{"compound": "Zr₁₀Ga₃Bi₃", "space_group": "P6̄2m, No. 189", "system": "Ta_Zr (next to 3 Bi, 3 Ga and 2 Zr), 10% Ta-doped", "method": "optB88-vdW", "DOS near EF (about ±0.4 eV) [states/eV per atom]": 0.657}
{"compound": "MoNiB₂", "system": "slab model of the (001) surface, approximately 13 Å thick, indexed in the ordered unit cell, with Ir on the outermost Ni sites", "method": "r²SCAN", "theoretical band-gap energy [eV]": 0.00}
{"compound": "Fe5Co3PdNi", "space_group": "P4mm", "method": "GGA-PBEsol", "lattice parameter a [Å]": 2.691, "lattice parameter c [Å]": 15.80, "mass per unit volume [g/cm^3]": 9.016, "average distance from each atom to its closest neighbor [Å]": 2.442, "minimum interatomic distance [Å]": 2.390}
{"compound": "BiNbO4", "space_group": "P-1", "system": "Si substituting for Bi (6-fold site), 1 in 4", "method": "GGA-PBEsol", "substitutional energy [eV]": -0.62}
{"compound": "Y₃Au₂Ga", "space_group": "P4/mmm, No. 123", "system": "Ca_Y (next to 4 Au and 4 Ga), 1 of 12 replaced", "method": "LDA", "DOS near EF (about ±0.4 eV) [states/eV per atom]": 0.656}
{"compound": "ordered In₀.₅Ga₀.₅AlO₃ (001) surface", "space_group": "C2/c, No. 15", "system": "d_slab = 10.4 Å", "method": "r²SCAN+D3(BJ)", "ionization potential (IP) [eV]": 7.20}
{"compound": "Ge₂MnTe₄", "space_group": "R3̄m, No. 166", "method": "rVV10", "DOS near EF (about ±0.4 eV) [states/eV per atom]": 0.487, "spin polarization around the Fermi energy [%]": 17.91, "largest atomic spin magnetic moment [μB]": 3.487}
{"compound": "ZrSHCl", "space_group": "R3m, No. 160", "method": "HSE06+D3", "theoretical Eg^dir [eV]": 3.144, "harmonic average of the effective mass of holes over crystal directions [mₑ]": 0.821}
{"compound": "CrCo₂ (001) surface", "space_group": "Cmcm, No. 63", "system": "d_slab = 5.9 Å", "method": "r²SCAN", "remark": "doubtful", "surface formation energy [J m-2]": 2.43}
{"compound": "Sr₂InSbO₆", "space_group": "C2/m, No. 12", "system": "P_O (3-fold site), 1 of 18 replaced", "method": "r²SCAN+D4", "remark": "doubtful: it includes the strain energy of another functional's geometry", "substitutional energy [eV]": 6.72}
{"compound": "rhombohedral Al₄C₃", "space_group": "R3̄m, No. 166", "system": "Cr_Al (4-fold site), 1 of 36 replaced", "method": "TM", "net magnetic moment of the simulation cell (spin only) [μB]": 3, "largest atomic spin magnetic moment [μB]": 2.331}
{"compound": "Sc₇NiCl₁₂", "space_group": "R3̄, No. 148", "system": "Zr_Sc (next to 6 Cl), 1 of 14 replaced", "method": "PBEsol0", "remark": "doubtful", "theoretical largest Eg near the Fermi energy [eV]": 1.043}